r2SCAN predicts that Na replacing Si in 4H-silicon carbide in P6_3mc (on the 2a site with 4 C neighbours at a mean 1.88 Å) (remark: this charge state isn't settled) has a nearest-neighbour Na–C distance, charge state +1 of 2.21 Å and a Na off-site displacement, q = +1 of 0.05 Å.